La-Ni-Sn compound LaNi6Sn6 (space group Immm); r²SCAN; bare conduction-electron plasma energy Ep: 3.02 eV; lowest principal unscreened plasma frequency: 2.54 eV; lowest plasmon energy: 15.14 eV; percentage of solar radiation absorbed by an opaque slab: 46 %; T_vis of a 10 nm film: 25 %; bandwidth of hyperbolic dispersion: 0.00 eV
magnesium rhodium palladium boride MgRh2PdB (space group P4/mmm); r²SCAN; magnetic polarization J: 0.11 T; P(EF): -45 %
Sr2Pd6As (space group C2/m); r²SCAN; bare conduction-electron plasma energy Ep: 3.69 eV; lowest principal unscreened plasma frequency: 3.18 eV; plasmonic quality factor −ε1/ε2 at 633 nm: 0.20; percentage of solar radiation absorbed by an opaque slab: 44 %; T_vis of a 10 nm film: 35 %; bandwidth of hyperbolic dispersion: 0.00 eV
calcium arsenide CaAs2 (space group Pnma); r²SCAN; number of 4s electrons per arsenic atom in filled states: 1.8; centroid of the occupied As 4s PDOS (EF = 0): -11.31 eV; number of 4p electrons per arsenic atom in filled states: 3.8; centroid of the occupied As 4p PDOS (EF = 0): -3.49 eV
Mg-Nb-Pt-Cu compound MgNbPtCu (space group F-43m); r²SCAN; formation energy from the elements: -0.39 eV per atom
Ho-Al compound HoAl (space group Pbcm); r²SCAN; volume-normalised absorption cross-section of a small spherical particle in water over 400–700 nm: 17 μm²/μm³; volume-normalised absorption cross-section of a small spherical particle in water over 700–1350 nm: 4.6 μm²/μm³
Ba3Ag2Ga4 (space group C2/m); r²SCAN; NN Ga–Ga separation: 2.47 Å; closest Ag–Ga contact distance: 2.67 Å; closest Ba–Ag contact distance: 3.51 Å
lithium radium rhodium fluoride LiRaRhF6 (space group P312); r²SCAN shifted to the HSE06 gap; zero-frequency electronic refractive index: 1.55; ion-clamped dielectric constant: 2.39; index of refraction at 589 nm: 1.56; birefringence Δn at long wavelengths: 0.004; optical anisotropy Δn (589 nm): 0.005; Abbe number: 59
Cs2PS5 (space group P-1); HSE; calculated bandgap: 3.24 eV
C26H34N4O6S2 (space group P-1); r²SCAN+rVV10; energy separation ΔE to the next valence band: 0.02 eV
cadmium chloride CdCl2 (space group P-3m1); r²SCAN+rVV10 shifted to the HSE06 gap; zero-frequency electronic refractive index: 1.85; ion-clamped dielectric constant: 3.41; index of refraction at 589 nm: 1.88; birefringence Δn at long wavelengths: 0.041; optical anisotropy Δn (589 nm): 0.043; Abbe number: 38; vs experiment: CdCl2 (R-3m): refractive index 1.714 (at 589 nm, least principal value)
Mo-Ru-Zn compound MoRu2Zn (space group Fm-3m); r²SCAN; density of electronic states at εF: 0.19 per eV per atom